Computed values

Q: What does PBEsol give for PdNi3 [Cmmm]?
A: The DOS within ~0.2 eV of EF is 1.642 states/eV per atom, the mean Fermi speed is 2.409 10⁵ m/s, the spin polarisation in the vicinity of the Fermi level is -78.79 %, the GH is 94.37 GPa, the polycrystalline Young's modulus (Hill) is 247.1 GPa and the largest local spin magnetic moment μ_spin is 0.727 Bohr magnetons.

Task: estimate the r2SCAN result for SrFeNO2 [P4/mmm] (+2% biaxial strain in the (001) plane).
Answer: DOS within ~0.2 eV of EF 0.441 states/eV per atom, spin polarisation in the vicinity of the Fermi level 30.98 % and largest local spin magnetic moment μ_spin 2.781 Bohr magnetons

Task: estimate the revTPSS result for ZrNbCN [R3m].
Answer: DOS within ~0.2 eV of EF 0.322 states/eV per atom and mean Fermi speed 6.857 10⁵ m/s

Task: estimate the LDA (VWN) result for Co6AgNi [P-6m2].
Answer: DOS within ~0.2 eV of EF 0.880 states/eV per atom, spin polarisation in the vicinity of the Fermi level -65.37 % and largest local spin magnetic moment μ_spin 1.701 Bohr magnetons

Task: estimate the LDA result for dyscrasite (Ag3Sb) [Pmm2].
Answer: DOS within ~0.2 eV of EF 0.272 states/eV per atom and mean Fermi speed 9.800 10⁵ m/s

Task: estimate the rSCAN result for Li2AuBi [F-43m] (at 5 GPa).
Answer: DOS within ~0.2 eV of EF 0.091 states/eV per atom

Q: What does BLYP give for ordered TaGe0.5Si1.5 [Amm2] (on the lattice of W2GeSi3)?
A: The DOS within ~0.2 eV of EF is 0.295 states/eV per atom.

Task: estimate the rev-vdW-DF2 result for AsTe [Fm-3m].
Answer: DOS within ~0.2 eV of EF 0.570 states/eV per atom and mean Fermi speed 14.43 10⁵ m/s

Q: What does LDA give for NiTaSe2Te2 [P-6m2]?
A: The DOS within ~0.2 eV of EF is 0.607 states/eV per atom.

Task: estimate the WC result for Sr2ZrRuO6 [I4/m] (+3.6% biaxial strain in the (001) plane).
Answer: DOS within ~0.2 eV of EF 0.272 states/eV per atom, spin polarisation in the vicinity of the Fermi level -92.76 % and largest local spin magnetic moment μ_spin 1.327 Bohr magnetons

Q: What does PBE give for a 2D form of SnZrTe4 (+3% biaxial strain in its plane)?
A: The DOS within ~0.2 eV of EF is 0.402 states/eV per atom, the energy relative to the unstrained structure is 12.47 meV per atom and the mean normal membrane stress (tension positive) is 1.364 N/m.

Task: estimate the PBEsol result for Ru3Al [Immm].
Answer: DOS within ~0.2 eV of EF 0.904 states/eV per atom and mean Fermi speed 3.234 10⁵ m/s